Relaxed structures from a DFT study of the reaction O-H* + SiMe2Cl2 → O-SiMe2Cl* + HCl (first ligand exchange) on amorphous SiO2 with 4.1 OH per nm²

They can include metastable forms, forms that only their symmetry keeps from distorting, and reference structures, such as a clean host or a free molecule. Many lattices were held, and may come from another functional. Learned potentials proposed many of the starting structures, and made any amorphous part.

A slab (2 C, 2 Cl, 18 H, 60 O and 30 Si atoms), relaxed in r2SCAN+rVV10 with the first 34 atoms held:
112
Lattice="12.0481 0 0 -0.1842 12.0409 0 0 0 27.5" pbc="T T F"
H 6.495 8.504 6
H 1.397 2.37 6.221
H 5.891 4.253 6.189
H 11.44 11.547 6.236
O 0.269 11.59 6.618
O 0.771 2.226 6.933
O 8.161 3.645 7.092
H 10.634 4.226 7.212
Si 6.606 3.958 7.436
Si 6.571 8.685 7.449
Si 0.771 0.764 7.654
O 7.192 10.182 7.744
H 2.94 4.14 7.884
Si 9.444 3.98 8.027
O 5.941 2.668 8.148
O 7.549 7.546 8.092
O 5.076 8.57 8.086
O 2.237 0.405 8.21
O 6.488 5.182 8.481
O 9.145 0.083 8.704
O 11.695 0.874 8.784
O 9.067 5.368 8.81
O 3.884 10.753 8.875
O 9.703 2.679 8.951
Si 7.654 6.183 8.968
Si 7.948 10.878 9
Si 3.326 0.06 9.346
Si 10.2 1.178 9.301
Si 4.285 9.267 9.312
O 8.806 9.659 9.647
O 2.968 8.441 9.835
O 6.863 11.426 10.101
O 5.329 9.28 10.562
O 2.308 11.819 10.685
Si 3.016 4.296 9.328
O 3.015 5.893 9.45
O 4.471 1.164 9.659
Si 5.366 2.515 9.669
O 4.384 3.748 9.989
O 1.807 3.6 10.156
O 7.324 6.418 10.537
Si 2.855 7.018 10.567
O 6.536 2.623 10.8
O 10.35 1.092 10.903
Si 9.2 9.474 11.214
O 1.409 6.78 11.272
O 10.687 10 11.492
O 11.73 3.275 11.551
O 4.137 7.024 11.574
Si 1.298 3.312 11.67
O 9.006 7.96 11.713
Si 7.11 11.489 11.705
O 9.046 3.179 11.78
Si 10.455 2.357 11.921
Si 4.961 8.4 11.909
O 7.962 0.862 12.042
Si 7.61 2.436 12.005
Si 7.659 7.084 11.966
Si 2.015 0.283 12.143
O 8.182 10.36 12.104
O 1.954 1.918 12.216
O 0.34 11.784 12.38
O 6.409 7.998 12.489
O 1.691 4.573 12.652
Si 1.18 6.125 12.742
O 5.866 11.315 12.725
O 3.962 9.255 12.841
Si 11.422 10.58 12.81
O 7.943 6.052 13.173
O 2.779 11.631 13.265
O 10.735 1.822 13.41
O 11.716 6.142 13.352
O 0.217 9.313 13.362
O 7.11 2.775 13.506
O 1.966 7.18 13.71
O 10.351 11.229 13.862
Si 3.376 10.28 13.951
Si 1.173 8.463 14.363
Si 5.959 11.278 14.378
Si 10.297 0.693 14.485
H 8.035 10.433 14.524
Si 8.238 6.465 14.732
O 8.747 1.001 14.815
Si 11.201 6.615 14.839
O 9.706 7.185 14.759
O 6.221 0.734 14.941
Si 7.361 1.873 14.861
O 2.282 9.508 14.876
O 7.146 10.275 14.869
O 4.582 10.666 14.935
H 7.039 8.35 15.143
O 7.111 7.408 15.368
O 0.16 7.761 15.425
O 8.344 5.114 15.638
O 11.224 0.762 15.802
O 11.118 5.333 15.851
H 7.516 3.73 16.033
H 11.889 4.781 16
H 9.245 4.93 15.956
O 7.234 2.798 16.16
H 10.924 1.317 16.533
Cl 10.083 2.869 18.045
Cl 8.194 12.035 18.042
H 6.74 2.837 18.556
Si 8.79 1.661 19.16
C 7.255 2.617 19.493
H 7.498 3.557 19.996
H 6.587 2.04 20.138
H 10.634 0.594 20.388
C 9.728 1.138 20.663
H 9.108 0.48 21.278
H 10.014 2.006 21.264

A slab (2 C, 2 Cl, 18 H, 60 O and 30 Si atoms), relaxed in r2SCAN+rVV10 with the first 34 atoms held:
112
Lattice="12.0481 0 0 -0.1842 12.0409 0 0 0 27.5" pbc="T T F"
H 6.495 8.504 6
H 1.397 2.37 6.221
H 5.891 4.253 6.189
H 11.44 11.547 6.236
O 0.269 11.59 6.618
O 0.771 2.226 6.933
O 8.161 3.645 7.092
H 10.634 4.226 7.212
Si 6.606 3.958 7.436
Si 6.571 8.685 7.449
Si 0.771 0.764 7.654
O 7.192 10.182 7.744
H 2.94 4.14 7.884
Si 9.444 3.98 8.027
O 5.941 2.668 8.148
O 7.549 7.546 8.092
O 5.076 8.57 8.086
O 2.237 0.405 8.21
O 6.488 5.182 8.481
O 9.145 0.083 8.704
O 11.695 0.874 8.784
O 9.067 5.368 8.81
O 3.884 10.753 8.875
O 9.703 2.679 8.951
Si 7.654 6.183 8.968
Si 7.948 10.878 9
Si 3.326 0.06 9.346
Si 10.2 1.178 9.301
Si 4.285 9.267 9.312
O 8.806 9.659 9.647
O 2.968 8.441 9.835
O 6.863 11.426 10.101
O 5.329 9.28 10.562
O 2.308 11.819 10.685
Si 3.013 4.296 9.327
O 3.03 5.894 9.434
O 4.473 1.161 9.657
Si 5.359 2.514 9.664
O 4.381 3.745 9.991
O 1.802 3.601 10.151
O 7.333 6.427 10.537
Si 2.859 7.012 10.556
O 6.528 2.612 10.796
O 10.324 1.089 10.906
O 1.408 6.778 11.238
Si 9.203 9.483 11.217
O 11.727 3.258 11.539
O 10.672 10.044 11.509
O 4.145 7.013 11.561
Si 1.296 3.315 11.67
O 9.012 7.971 11.727
Si 7.094 11.476 11.702
O 9.027 3.176 11.761
Si 10.442 2.363 11.914
Si 4.96 8.389 11.906
Si 7.598 2.434 11.997
Si 7.669 7.085 11.97
Si 2.013 0.29 12.144
O 7.919 0.853 12.093
O 8.175 10.36 12.108
O 1.968 1.926 12.213
O 0.325 11.825 12.39
O 6.408 7.984 12.498
O 1.676 4.585 12.634
Si 1.155 6.134 12.711
O 5.837 11.251 12.691
O 3.949 9.233 12.838
Si 11.402 10.626 12.833
O 7.974 6.033 13.154
O 11.676 6.194 13.263
O 2.77 11.613 13.26
O 10.681 1.854 13.415
O 0.191 9.361 13.381
O 7.098 2.792 13.503
O 1.929 7.198 13.679
Si 3.35 10.253 13.947
O 10.33 11.282 13.893
Si 5.941 11.199 14.336
Si 1.131 8.464 14.359
H 8.004 10.326 14.413
Si 10.284 0.746 14.518
Si 8.266 6.33 14.737
Si 7.309 1.839 14.816
Si 11.267 6.511 14.825
O 7.142 10.223 14.838
O 6.213 0.67 14.863
O 8.741 1.088 14.911
O 9.734 6.995 14.88
O 2.26 9.493 14.876
O 4.569 10.622 14.93
H 7.034 8.19 15.178
O 7.137 7.255 15.413
O 0.119 7.758 15.406
H 7.613 4.311 15.635
O 8.366 4.93 15.56
O 11.586 5.137 15.605
O 11.217 0.831 15.827
O 7.007 2.794 16.089
H 11.091 1.599 16.398
Cl 4.039 2.763 16.537
H 11.421 5.023 16.546
H 9.289 4.189 16.713
Si 5.927 2.793 17.357
H 6.056 5.242 17.569
Cl 9.91 3.516 17.686
H 6.01 0.375 17.767
C 6.169 4.389 18.245
C 6.189 1.273 18.365
H 7.22 1.246 18.732
H 7.168 4.435 18.689
H 5.432 4.497 19.045
H 5.515 1.245 19.224

A slab (2 C, 2 Cl, 18 H, 60 O and 30 Si atoms), relaxed in r2SCAN+rVV10 with the first 34 atoms held:
112
Lattice="12.0481 0 0 -0.1842 12.0409 0 0 0 27.5" pbc="T T F"
H 6.495 8.504 6
H 1.397 2.37 6.221
H 5.891 4.253 6.189
H 11.44 11.547 6.235
O 0.269 11.591 6.618
O 0.771 2.226 6.933
O 8.161 3.645 7.092
H 10.633 4.226 7.212
Si 6.606 3.958 7.436
Si 6.571 8.685 7.449
Si 0.771 0.764 7.654
O 7.192 10.182 7.743
H 2.94 4.14 7.884
Si 9.444 3.98 8.027
O 5.941 2.668 8.148
O 7.549 7.546 8.092
O 5.076 8.57 8.086
O 2.237 0.405 8.21
O 6.488 5.182 8.481
O 9.145 0.083 8.704
O 11.695 0.874 8.784
O 9.067 5.368 8.81
O 3.884 10.753 8.875
O 9.703 2.679 8.951
Si 7.654 6.183 8.968
Si 7.948 10.878 9
Si 3.326 0.06 9.347
Si 10.2 1.178 9.301
Si 4.285 9.267 9.312
O 8.806 9.659 9.647
O 2.968 8.441 9.835
O 6.863 11.426 10.101
O 5.329 9.28 10.562
O 2.308 11.819 10.685
Si 3.018 4.299 9.329
O 3.02 5.895 9.462
O 4.473 1.163 9.66
Si 5.366 2.514 9.67
O 4.385 3.748 9.992
O 1.805 3.606 10.151
O 7.314 6.418 10.535
Si 2.848 7.023 10.574
O 6.528 2.619 10.814
O 10.355 1.097 10.902
Si 9.197 9.469 11.215
O 1.4 6.796 11.273
O 11.727 3.291 11.543
O 10.685 9.992 11.49
O 4.126 7.033 11.59
Si 1.296 3.322 11.666
O 8.999 7.954 11.713
Si 7.112 11.489 11.705
O 9.045 3.185 11.766
Si 10.457 2.369 11.91
Si 4.958 8.406 11.914
O 7.979 0.858 12.035
Si 7.619 2.429 12.005
Si 7.65 7.08 11.963
Si 2.009 0.291 12.138
O 8.176 10.353 12.105
O 1.952 1.925 12.2
O 0.328 11.801 12.367
O 6.404 7.996 12.493
O 1.686 4.588 12.641
Si 1.163 6.136 12.742
O 5.869 11.335 12.729
Si 11.432 10.578 12.798
O 3.972 9.269 12.852
O 7.926 6.037 13.164
O 11.699 6.17 13.34
O 0.257 9.328 13.333
O 2.764 11.635 13.266
O 10.732 1.839 13.401
O 7.15 2.752 13.522
O 1.962 7.18 13.714
O 10.356 11.212 13.858
Si 3.374 10.293 13.958
H 3.86 5.161 14.122
Si 1.18 8.472 14.361
Si 5.964 11.279 14.382
Si 10.344 0.685 14.467
H 5.144 3.995 14.492
H 8.024 10.398 14.506
Si 8.241 6.452 14.717
O 9.691 7.198 14.725
O 8.793 0.955 14.835
Si 11.192 6.64 14.834
Si 7.424 1.847 14.876
C 4.475 4.746 14.922
O 2.294 9.507 14.885
O 7.135 10.249 14.856
O 4.577 10.696 14.94
O 6.262 0.728 14.963
H 7.017 8.312 15.147
H 5.085 5.557 15.338
O 7.098 7.369 15.37
O 0.136 7.803 15.411
Cl 2.202 2.54 15.49
O 8.387 5.1 15.617
O 11.322 0.757 15.748
O 11.14 5.366 15.851
H 11.716 1.597 15.996
H 7.592 3.708 16.047
H 9.29 4.967 15.957
O 7.308 2.777 16.171
Si 3.444 4.011 16.259
H -0.079 5.122 16.288
Cl 2.154 5.499 16.954
H 5.013 2.518 17.373
C 4.349 3.322 17.702
H 4.968 4.1 18.16
H 3.657 2.936 18.453

A slab (2 C, 2 Cl, 18 H, 60 O and 30 Si atoms), relaxed in r2SCAN+rVV10 with the first 34 atoms held:
112
Lattice="12.0481 0 0 -0.1842 12.0409 0 0 0 27.5" pbc="T T F"
H 6.495 8.504 6
H 1.397 2.37 6.221
H 5.891 4.253 6.189
H 11.44 11.547 6.235
O 0.269 11.591 6.618
O 0.771 2.226 6.933
O 8.161 3.645 7.092
H 10.633 4.226 7.212
Si 6.606 3.958 7.436
Si 6.571 8.685 7.449
Si 0.771 0.764 7.654
O 7.192 10.182 7.743
H 2.94 4.14 7.884
Si 9.444 3.98 8.027
O 5.941 2.668 8.148
O 7.549 7.546 8.092
O 5.076 8.57 8.086
O 2.237 0.405 8.21
O 6.488 5.182 8.481
O 9.145 0.083 8.704
O 11.695 0.874 8.784
O 9.067 5.368 8.81
O 3.884 10.753 8.875
O 9.703 2.679 8.951
Si 7.654 6.183 8.968
Si 7.948 10.878 9
Si 3.326 0.06 9.347
Si 10.2 1.178 9.301
Si 4.285 9.267 9.312
O 8.806 9.659 9.647
O 2.968 8.441 9.835
O 6.863 11.426 10.101
O 5.329 9.28 10.562
O 2.308 11.819 10.685
Si 3.011 4.289 9.329
O 2.995 5.885 9.469
O 4.473 1.164 9.66
Si 5.365 2.516 9.67
O 4.384 3.749 9.991
O 1.803 3.567 10.137
O 7.317 6.419 10.535
Si 2.84 7.023 10.572
O 6.531 2.624 10.81
O 10.353 1.095 10.902
Si 9.196 9.472 11.216
O 1.388 6.814 11.269
O 10.681 9.998 11.496
O 11.732 3.277 11.555
O 4.124 7.027 11.581
Si 1.302 3.309 11.66
O 8.999 7.958 11.716
Si 7.107 11.489 11.705
O 9.046 3.18 11.779
Si 10.457 2.36 11.918
Si 4.956 8.399 11.91
O 7.972 0.858 12.032
Si 7.614 2.43 12.006
Si 7.653 7.079 11.965
Si 2.012 0.285 12.143
O 8.173 10.354 12.107
O 1.959 1.92 12.218
O 0.332 11.793 12.371
O 6.401 7.988 12.495
O 1.707 4.593 12.6
Si 1.166 6.129 12.729
O 5.863 11.329 12.727
O 3.967 9.258 12.849
Si 11.432 10.575 12.806
O 7.939 6.036 13.161
O 11.709 6.137 13.343
O 0.247 9.319 13.343
O 2.766 11.624 13.269
O 10.727 1.824 13.409
O 7.13 2.749 13.518
O 1.962 7.17 13.706
O 10.367 11.214 13.877
H 3.914 5.366 14.046
Si 3.367 10.277 13.958
H 4.857 3.895 14.364
Si 1.175 8.454 14.363
Si 5.951 11.274 14.38
Si 10.308 0.691 14.474
H 8 10.378 14.452
Si 8.255 6.428 14.72
O 9.705 7.175 14.748
O 8.748 0.928 14.813
C 4.462 4.813 14.809
Si 11.202 6.6 14.841
Si 7.389 1.843 14.872
O 2.282 9.498 14.885
O 7.13 10.253 14.854
O 4.571 10.677 14.941
O 6.223 0.727 14.958
H 5.305 5.434 15.133
H 7.005 8.273 15.149
O 7.108 7.336 15.381
O 0.136 7.776 15.409
O 8.395 5.067 15.605
Cl 1.734 3.344 15.702
O 11.258 0.932 15.76
O 11.13 5.32 15.842
H 9.313 4.907 15.898
H 11.907 4.751 15.954
H 7.589 3.691 16.051
O 7.293 2.763 16.173
Si 3.422 4.434 16.281
H 11.104 0.432 16.564
Cl 2.685 6.193 17.063
H 4.623 2.519 17.206
C 4.269 3.474 17.603
H 5.141 4.026 17.963
H 3.599 3.286 18.444

A slab (2 C, 2 Cl, 18 H, 60 O and 30 Si atoms), relaxed in r2SCAN+rVV10 with the first 34 atoms held:
112
Lattice="12.0481 0 0 -0.1842 12.0409 0 0 0 27.5" pbc="T T F"
H 6.495 8.504 6
H 1.397 2.37 6.221
H 5.891 4.253 6.189
H 11.44 11.547 6.235
O 0.269 11.591 6.618
O 0.771 2.226 6.933
O 8.161 3.645 7.092
H 10.633 4.226 7.212
Si 6.606 3.958 7.436
Si 6.571 8.685 7.449
Si 0.771 0.764 7.654
O 7.192 10.182 7.743
H 2.94 4.14 7.884
Si 9.444 3.98 8.027
O 5.941 2.668 8.148
O 7.549 7.546 8.092
O 5.076 8.57 8.086
O 2.237 0.405 8.21
O 6.488 5.182 8.481
O 9.145 0.083 8.704
O 11.695 0.874 8.784
O 9.067 5.368 8.81
O 3.884 10.753 8.875
O 9.703 2.679 8.951
Si 7.654 6.183 8.968
Si 7.948 10.878 9
Si 3.326 0.06 9.347
Si 10.2 1.178 9.301
Si 4.285 9.267 9.312
O 8.806 9.659 9.647
O 2.968 8.441 9.835
O 6.863 11.426 10.101
O 5.329 9.28 10.562
O 2.308 11.819 10.685
Si 3.018 4.295 9.329
O 3.011 5.891 9.462
O 4.471 1.164 9.661
Si 5.368 2.514 9.671
O 4.387 3.748 9.991
O 1.808 3.591 10.152
O 7.317 6.418 10.535
Si 2.851 7.021 10.574
O 6.53 2.616 10.812
O 10.351 1.092 10.902
Si 9.2 9.468 11.213
O 1.408 6.788 11.282
O 11.724 3.28 11.542
O 10.689 9.987 11.492
O 4.135 7.029 11.58
Si 1.29 3.314 11.663
O 9.004 7.953 11.71
Si 7.113 11.489 11.704
O 9.042 3.18 11.776
Si 10.451 2.361 11.916
Si 4.963 8.402 11.911
O 7.972 0.858 12.044
Si 7.611 2.431 12.014
Si 7.655 7.08 11.964
Si 2.009 0.281 12.141
O 8.181 10.355 12.103
O 1.942 1.918 12.22
O 0.335 11.781 12.378
O 6.41 8 12.49
O 1.686 4.572 12.646
O 5.868 11.324 12.724
Si 1.177 6.126 12.751
O 3.968 9.264 12.844
Si 11.424 10.568 12.808
O 7.936 6.043 13.165
O 2.772 11.638 13.273
O 10.734 1.828 13.405
O 11.715 6.15 13.355
O 0.236 9.313 13.359
O 7.131 2.758 13.524
O 1.972 7.173 13.722
O 10.346 11.213 13.856
Si 3.378 10.283 13.954
Si 1.178 8.458 14.37
Si 5.972 11.276 14.375
Si 10.327 0.682 14.476
H 2.666 2.875 14.506
H 8.034 10.397 14.483
Si 8.24 6.459 14.723
O 9.701 7.195 14.734
O 8.784 0.983 14.844
Si 11.194 6.619 14.845
Si 7.403 1.864 14.884
O 2.29 9.507 14.881
O 7.151 10.259 14.85
O 4.586 10.683 14.934
O 6.253 0.726 14.954
H 4.328 2.539 15.02
H 7.038 8.338 15.142
C 3.395 3.034 15.304
H 3.586 4.106 15.396
O 7.106 7.394 15.358
O 0.156 7.767 15.428
O 8.361 5.106 15.619
O 11.315 0.713 15.749
H 9.265 4.954 15.948
O 11.096 5.345 15.851
H 1.824 0.199 16.126
H 7.527 3.718 16.074
H 11.474 1.526 16.242
O 7.274 2.778 16.183
H 11.877 4.868 16.165
H 3.303 12.025 16.729
C 2.535 0.493 16.903
Si 2.792 2.314 16.886
Cl 0.9 3.176 17.291
H 2.139 0.164 17.867
Cl 3.995 2.885 18.432

A slab (2 C, 2 Cl, 18 H, 60 O and 30 Si atoms), relaxed in r2SCAN+rVV10 with the first 34 atoms held:
112
Lattice="12.0481 0 0 -0.1842 12.0409 0 0 0 27.5" pbc="T T F"
H 6.495 8.504 6
H 1.397 2.37 6.221
H 5.891 4.253 6.189
H 11.44 11.547 6.236
O 0.269 11.59 6.618
O 0.771 2.226 6.933
O 8.161 3.645 7.092
H 10.634 4.226 7.212
Si 6.606 3.958 7.436
Si 6.571 8.685 7.449
Si 0.771 0.764 7.654
O 7.192 10.182 7.744
H 2.94 4.14 7.884
Si 9.444 3.98 8.027
O 5.941 2.668 8.148
O 7.549 7.546 8.092
O 5.076 8.57 8.086
O 2.237 0.405 8.21
O 6.488 5.182 8.481
O 9.145 0.083 8.704
O 11.695 0.874 8.784
O 9.067 5.368 8.81
O 3.884 10.753 8.875
O 9.703 2.679 8.951
Si 7.654 6.183 8.968
Si 7.948 10.878 9
Si 3.326 0.06 9.346
Si 10.2 1.178 9.301
Si 4.285 9.267 9.312
O 8.806 9.659 9.647
O 2.968 8.441 9.835
O 6.863 11.426 10.101
O 5.329 9.28 10.562
O 2.308 11.819 10.685
Si 3.015 4.297 9.329
O 3.012 5.893 9.464
O 4.473 1.163 9.66
Si 5.365 2.515 9.67
O 4.383 3.747 9.992
O 1.801 3.599 10.148
O 7.315 6.418 10.535
Si 2.847 7.023 10.575
O 6.527 2.621 10.814
O 10.354 1.097 10.902
Si 9.198 9.47 11.214
O 1.398 6.803 11.277
O 11.727 3.29 11.547
O 10.687 9.992 11.49
O 4.126 7.031 11.588
Si 1.296 3.321 11.665
O 9 7.955 11.713
Si 7.112 11.488 11.705
O 9.044 3.184 11.767
Si 10.456 2.368 11.912
Si 4.959 8.405 11.913
O 7.975 0.858 12.037
Si 7.617 2.431 12.006
Si 7.652 7.081 11.963
Si 2.01 0.291 12.139
O 8.178 10.354 12.103
O 1.953 1.925 12.202
O 0.33 11.799 12.371
O 6.404 7.993 12.495
O 1.692 4.59 12.633
Si 1.166 6.136 12.743
O 5.87 11.329 12.73
Si 11.431 10.577 12.8
O 3.971 9.267 12.851
O 7.933 6.037 13.162
O 11.704 6.164 13.347
O 0.255 9.325 13.336
O 2.768 11.636 13.266
O 10.728 1.837 13.404
O 7.146 2.755 13.523
O 1.964 7.178 13.718
O 10.354 11.211 13.859
Si 3.375 10.292 13.956
H 3.824 5.271 14.23
Si 1.181 8.472 14.363
Si 5.965 11.277 14.382
Si 10.338 0.683 14.469
H 5.02 3.985 14.493
H 8.033 10.418 14.552
Si 8.25 6.442 14.716
O 9.699 7.192 14.731
O 8.787 0.956 14.836
Si 11.201 6.637 14.842
Si 7.416 1.849 14.876
O 2.294 9.508 14.884
O 7.134 10.25 14.864
O 4.578 10.691 14.939
O 6.256 0.728 14.96
C 4.423 4.759 14.986
H 7.014 8.292 15.147
H 5.105 5.492 15.431
O 7.105 7.352 15.376
O 0.142 7.803 15.416
Cl 2.037 2.665 15.482
O 8.401 5.085 15.608
O 11.313 0.747 15.752
O 11.157 5.367 15.865
H 11.663 1.593 16.042
H 9.301 4.958 15.956
H 7.589 3.703 16.05
O 7.296 2.775 16.173
Si 3.369 4.025 16.304
H -0.066 5.14 16.318
Cl 2.164 5.54 17.083
H 4.874 2.397 17.309
C 4.256 3.212 17.693
H 4.918 3.927 18.19
H 3.553 2.813 18.428

A slab (2 C, 2 Cl, 18 H, 60 O and 30 Si atoms), relaxed in r2SCAN+rVV10 with the first 34 atoms held:
112
Lattice="12.0481 0 0 -0.1842 12.0409 0 0 0 27.5" pbc="T T F"
H 6.495 8.504 6
H 1.397 2.37 6.221
H 5.891 4.253 6.189
H 11.44 11.547 6.235
O 0.269 11.591 6.618
O 0.771 2.226 6.933
O 8.161 3.645 7.092
H 10.633 4.226 7.212
Si 6.606 3.958 7.436
Si 6.571 8.685 7.449
Si 0.771 0.764 7.654
O 7.192 10.182 7.743
H 2.94 4.14 7.884
Si 9.444 3.98 8.027
O 5.941 2.668 8.148
O 7.549 7.546 8.092
O 5.076 8.57 8.086
O 2.237 0.405 8.21
O 6.488 5.182 8.481
O 9.145 0.083 8.704
O 11.695 0.874 8.784
O 9.067 5.368 8.81
O 3.884 10.753 8.875
O 9.703 2.679 8.951
Si 7.654 6.183 8.968
Si 7.948 10.878 9
Si 3.326 0.06 9.347
Si 10.2 1.178 9.301
Si 4.285 9.267 9.312
O 8.806 9.659 9.647
O 2.968 8.441 9.835
O 6.863 11.426 10.101
O 5.329 9.28 10.562
O 2.308 11.819 10.685
Si 3.016 4.298 9.329
O 3.015 5.894 9.464
O 4.473 1.163 9.66
Si 5.366 2.515 9.67
O 4.384 3.747 9.992
O 1.803 3.602 10.15
O 7.314 6.418 10.535
Si 2.847 7.023 10.575
O 6.528 2.619 10.814
O 10.354 1.096 10.902
Si 9.199 9.469 11.214
O 1.399 6.8 11.275
O 11.727 3.289 11.546
O 10.687 9.99 11.487
O 4.126 7.032 11.589
Si 1.295 3.321 11.666
O 9 7.954 11.713
Si 7.113 11.488 11.705
O 9.045 3.184 11.767
Si 10.456 2.367 11.912
Si 4.959 8.405 11.914
O 7.977 0.857 12.037
Si 7.618 2.429 12.005
Si 7.651 7.081 11.963
Si 2.009 0.291 12.139
O 8.178 10.353 12.103
O 1.953 1.925 12.201
O 0.329 11.8 12.368
O 6.404 7.994 12.494
O 1.687 4.59 12.638
Si 1.164 6.137 12.743
O 5.871 11.331 12.73
Si 11.433 10.577 12.796
O 3.972 9.269 12.852
O 7.93 6.037 13.162
O 11.701 6.168 13.345
O 0.258 9.327 13.332
O 2.767 11.636 13.266
O 10.73 1.835 13.403
O 7.149 2.753 13.523
O 1.963 7.179 13.717
O 10.355 11.209 13.855
Si 3.374 10.293 13.957
H 3.848 5.187 14.144
Si 1.181 8.473 14.362
Si 5.965 11.277 14.382
Si 10.341 0.68 14.467
H 5.079 3.951 14.472
H 8.027 10.403 14.526
Si 8.245 6.446 14.716
O 9.693 7.197 14.729
O 8.792 0.955 14.836
Si 11.196 6.641 14.839
Si 7.421 1.847 14.876
C 4.453 4.725 14.926
O 2.294 9.509 14.885
O 7.134 10.248 14.86
O 4.578 10.694 14.94
O 6.26 0.728 14.961
H 7.01 8.296 15.148
H 5.108 5.495 15.35
O 7.099 7.356 15.374
O 0.138 7.806 15.413
Cl 2.11 2.594 15.488
O 8.397 5.091 15.611
O 11.321 0.738 15.747
O 11.148 5.371 15.86
H 7.593 3.705 16.048
H 9.299 4.963 15.954
H 11.658 1.584 16.051
O 7.305 2.775 16.172
Si 3.41 4.009 16.263
H -0.07 5.131 16.298
Cl 2.173 5.524 16.992
H 4.936 2.441 17.335
C 4.308 3.264 17.684
H 4.961 4.009 18.149
H 3.61 2.89 18.436

A slab (2 C, 1 Cl, 17 H, 60 O and 30 Si atoms), relaxed in r2SCAN+rVV10 with the first 34 atoms held:
110
Lattice="12.0481 0 0 -0.1842 12.0409 0 0 0 27.5" pbc="T T F"
H 6.495 8.504 6
H 1.397 2.37 6.221
H 5.891 4.253 6.189
H 11.44 11.547 6.235
O 0.269 11.591 6.618
O 0.771 2.226 6.933
O 8.161 3.645 7.092
H 10.633 4.226 7.212
Si 6.606 3.958 7.436
Si 6.571 8.685 7.449
Si 0.771 0.764 7.654
O 7.192 10.182 7.743
H 2.94 4.14 7.884
Si 9.444 3.98 8.027
O 5.941 2.668 8.148
O 7.549 7.546 8.092
O 5.076 8.57 8.086
O 2.237 0.405 8.21
O 6.488 5.182 8.481
O 9.145 0.083 8.704
O 11.695 0.874 8.784
O 9.067 5.368 8.81
O 3.884 10.753 8.875
O 9.703 2.679 8.951
Si 7.654 6.183 8.968
Si 7.948 10.878 9
Si 3.326 0.06 9.347
Si 10.2 1.178 9.301
Si 4.285 9.267 9.312
O 8.806 9.659 9.647
O 2.968 8.441 9.835
O 6.863 11.426 10.101
O 5.329 9.28 10.562
O 2.308 11.819 10.685
Si 3.014 4.293 9.33
O 3.005 5.89 9.463
O 4.472 1.164 9.661
Si 5.367 2.516 9.672
O 4.385 3.748 9.99
O 1.805 3.586 10.152
O 7.321 6.418 10.537
Si 2.85 7.021 10.573
O 6.529 2.622 10.815
O 10.355 1.094 10.902
Si 9.2 9.47 11.213
O 1.407 6.798 11.284
O 10.691 9.988 11.482
O 11.733 3.279 11.563
O 4.136 7.028 11.577
Si 1.303 3.312 11.672
O 9.005 7.957 11.712
Si 7.111 11.49 11.705
O 9.047 3.182 11.772
Si 10.455 2.362 11.915
Si 4.963 8.4 11.91
O 7.974 0.859 12.035
Si 7.615 2.433 12.012
Si 7.657 7.082 11.965
Si 2.013 0.285 12.141
O 8.182 10.358 12.104
O 1.957 1.917 12.217
O 0.335 11.787 12.376
O 6.41 8.001 12.489
O 1.706 4.579 12.637
Si 1.185 6.124 12.748
O 5.867 11.329 12.728
O 3.97 9.258 12.849
Si 11.435 10.563 12.794
O 7.94 6.051 13.171
O 0.247 9.309 13.341
O 2.765 11.627 13.272
O 10.718 1.816 13.405
O 11.72 6.14 13.352
O 7.15 2.754 13.529
O 1.974 7.171 13.724
O 10.36 11.198 13.855
Si 3.374 10.278 13.954
Si 1.177 8.454 14.365
Si 5.957 11.283 14.381
Si 10.308 0.665 14.458
H 8.011 10.395 14.475
Si 8.238 6.474 14.728
O 9.702 7.205 14.744
O 8.763 0.922 14.824
Si 11.192 6.613 14.837
Si 7.407 1.848 14.882
O 2.283 9.506 14.884
O 7.134 10.259 14.855
O 4.573 10.687 14.94
O 6.242 0.732 14.961
H 7.031 8.354 15.136
O 7.107 7.412 15.362
O 0.146 7.771 15.418
Cl 1.212 2.998 15.589
O 8.359 5.127 15.637
O 11.237 0.786 15.762
H 11.805 4.658 15.813
O 11.105 5.332 15.841
H 9.279 4.958 15.911
H 7.57 3.709 16.059
O 7.36 2.76 16.189
H 1.925 12.011 16.418
Si 0.247 1.536 16.742
C 1.547 0.348 17.276
H 10.639 3.086 17.693
H 0.912 11.532 17.787
H 2.258 0.82 17.958
C 11.389 2.399 18.095
H 10.864 1.665 18.715
H 0.019 2.967 18.735
